Simulation summary

Interstitial W in GaAl3P4 in P-43m (an ordered alloy) was studied in DD-RSH-CAM (remark: a lower state may be missing; this method missed its lab check on levels), where its emission width at 300 K (hole capture at charge 0) equals 0.23 eV.
Si on Te's site in Mg3CdTe4 in P-43m (an ordered alloy) was studied in DFT-HSE06, where its emission width at 300 K (hole capture at charge -1) equals 0.39 eV.